Simulation summary

When NaSrP in P4/nmm is calculated with the relaxation of a second structure type (r²SCAN), the ΔE$_{g}$^DFT (initial phase → half-Heusler) is 0.54 eV and the volume change on transformation to the half-Heusler structure is 13.6 %. We ran the relaxation of a second structure type (r²SCAN) on hexagonal NaCdAs in #189 and found that its ΔE$_{g}$^DFT (initial phase → half-Heusler) is 0.00 eV and its volume change on transformation to the half-Heusler structure is 5.5 %. When hexagonal NaRaP in #194 is calculated with the relaxation of a second structure type (r²SCAN), the ΔE$_{g}$^DFT (initial phase → half-Heusler) is -0.21 eV and the volume change on transformation to the half-Heusler structure is 15.2 %. When RbNaO in P4/nmm is calculated with the relaxation of a second structure type (r²SCAN), the ΔE$_{g}$^DFT (initial phase → half-Heusler) is -1.13 eV and the volume change on transformation to the half-Heusler structure is 15.5 %. When tetragonal NaCaAs in #129 is calculated with the relaxation of a second structure type (r²SCAN), the ΔE$_{g}$^DFT (initial phase → half-Heusler) is 0.64 eV and the volume change on transformation to the half-Heusler structure is 12.5 %.